Calculated properties

CdNiSnSe₄ (I-4), on the lattice of CdZnSnSe4; LDA; magnetic moment 0.27 μB per atom
Pd₄Ni (I4/mmm), +2% uniaxial strain along [110], other dimensions held; r2SCAN-L; magnetic moment 0.43 μB per atom
L21 Co₂FeAl, -3% biaxial strain in the (001) plane; rMS-RPBEl; magnetic moment 1.25 μB per atom; vs experimental value: unstrained Co2FeAl (Fm-3m): saturation moment per atom = 1.38 μB
Zr₂VN₃ (Immm); r²SCAN; magnetic moment 0.36 μB per atom
CrBr₂Cl (P1); GAM; magnetic moment 0.75 μB per atom
VMoSe3Te (P3m1), on the lattice of TaMoSe3Te; HSE06+D3(BJ); magnetic moment 0.17 μB per atom
CrLi₈ (I4/mmm), on the lattice of CrAu8; r²SCAN; magnetic moment 0.54 μB per atom
VSnO₄ (I4₁md); GAM; magnetic moment 0.17 μB per atom